| crystal | symmetry | functional | volume [A^3/atom] |
|---|---|---|---|
| O6Ra2TeZn | P6_3mc | DFT-r2SCAN | 14.8 |
| Ni6Pt5Ru | Pmmm | DFT-r2SCAN | 13.0 |
| AlCu7 | Fm-3m | DFT-r2SCAN | 11.8 |
| Hf2HgN2Sc | P6_3/mmc | DFT-r2SCAN | 14.8 |